Calculated properties

Calculations on Ni2CrAl3O8 in R-3m with DFT (PBEsol) yield a formation energy of -2.2 eV per atom.
With DFT (r2SCAN), we obtain for spinel CoFe2O4 in Fd-3m a formation energy of -1.5 eV per atom. In experiments on it, the formation enthalpy is -1089 kJ/mol (298 K).